Simulation summary

1. rhombohedral MnNiF6 (R-3): r2SCAN meta-GGA density ρ 4.14 g/cc, energy above the convex hull of competing phases -83 meV per atom, cohesive energy 4.17 eV atom⁻¹
2. cubic Cs2LiCrC6N6 (Fm-3m): r2SCAN meta-GGA calculated direct gap Eg^dir 2.89 eV
3. orthorhombic IrMoSi (Pnma), no spin: r2SCAN meta-GGA density ρ 12.40 g/cc, cohesive energy 6.35 eV atom⁻¹, D(EF) 0.642 per eV per atom
4. LuPtSn (P-62m): r2SCAN+rVV10 formation energy -1.2 eV atom⁻¹
5. orthorhombic FeTiH (Pmma), no spin: r2SCAN meta-GGA bulk modulus B0 199 GPa
6. rhombohedral NiS2H2 (R-3): r2SCAN meta-GGA volume 15 Å³/atom
7. cubic V6GeSb (Pm-3): r2SCAN meta-GGA density ρ 7.39 g/cc, energy above the convex hull of competing phases 16 meV per atom, cohesive energy 4.62 eV atom⁻¹, D(EF) 1.01 per eV per atom
8. cubic SnPtTe (P2_13): r2SCAN meta-GGA density ρ 10.46 g/cc, energy above the convex hull of competing phases 14 meV per atom, cohesive energy 4.29 eV atom⁻¹
9. antimonselite (Sb2Se3): r2SCAN+D4 net spin moment 0.0 μB per atom
10. Ni3Mn4ThO12 (Im-3): r2SCAN+U density ρ 6.76 g/cc, energy above the convex hull of competing phases 94 meV per atom, D(EF) 0.18 per eV per atom
11. hexagonal AlBaRbF6 (P6_3mc): r2SCAN meta-GGA net spin moment 0.0 μB per atom
12. hexagonal AgRbTe (P6_3/mmc): DFT (PBE) calculated Eg 0.4 eV
13. orthorhombic Al2MgSiN4 (Pmn2_1): r2SCAN meta-GGA volume 10 Å³/atom
14. Rh2O3 (C2/m): r2SCAN meta-GGA static k value 15
15. cristobalite-type BPO4: evGW0 calculated Eg 11.6 eV
16. tetragonal HoOI (P4/nmm): r2SCAN+rVV10 (remark: 4f moments left out) net spin moment 0.0 μB per atom
17. tetragonal Cr3Li2Na2F12 (P4_2/n): r2SCAN+U formation energy -3.0 eV atom⁻¹
18. orthorhombic EuB2O3F2 (Pmn2_1): r2SCAN meta-GGA formation energy -3.1 eV atom⁻¹
19. tetragonal Mn4YCaGe4 (P4/mmm): r2SCAN meta-GGA density ρ 5.74 g/cc, energy above the convex hull of competing phases -1 meV per atom, cohesive energy 4.01 eV atom⁻¹, D(EF) 0.28 per eV per atom
20. ScMnBi2 (P-3m1): r2SCAN meta-GGA μ0H_K from r2SCAN 11.6 T, magnetic hardness parameter κ (r2SCAN) 3.55, r2SCAN upper bound on the energy product 42 kJ/m³, magnetisation μ_0M computed with the r²SCAN functional 0.46 T
21. triclinic RuP4: r2SCAN+rVV10 Debye velocity vD 5.40 km/s, fastest elastic wave speed in any crystal direction 8.99 km/s, minimum sound velocity over all directions 4.18 km/s, polycrystalline acoustic impedance 39.1 MRayl, κ_min (Cahill, 300 K) 1.25 W/m-K
22. tetragonal UNI (P4/nmm): r2SCAN+rVV10 (remark: the magnetic order is undecided) net spin moment 0.7 μB per atom
23. cubic InCe3N (Pm-3m): r2SCAN meta-GGA (remark: the magnetic order is undecided) net spin moment 0.0 μB per atom
24. orthorhombic CuCa2O3 (Immm): DFT (PBE) formation energy -2.2 eV atom⁻¹